Computed values

* hydroxylated rutile SnO2(110), with 4.7 terminal OH and 4.7 bridging OH per nm², reaction OH* + BuSH → SBu* + H2O (BuSH = butanethiol), 1.29 nm² cell: r2SCAN+rVV10 (remark: sensitive to the slab's thickness) bond distance of the new Sn-S bond in the final state 2.48 Å